DFT results

NaAgLi2S2 (space group P-4m2); LDA (VWN) (remark: doubtful: it includes the strain energy of another functional's geometry); excess enthalpy over a mechanical mixture of F$\bar{4}$3m NaLiS and F$\bar{4}$3m AgLiS 5.493 meV atom⁻¹
NaAg3Li4S4 (space group P-43m); HSE06 (remark: doubtful: it includes the strain energy of another functional's geometry); excess enthalpy over a mechanical mixture of F$\bar{4}$3m NaLiS and F$\bar{4}$3m AgLiS 0.562 meV atom⁻¹